DFT results

NpTe (Fm-3m) / OFR2 (remark: doubtful: it includes the strain energy of another functional's geometry) / enthalpy of formation -0.56 eV per atom
InGaSSe (Pmn21), (100) surface, 11.7 Å film / HSE / computed minimum direct band gap 2.079 eV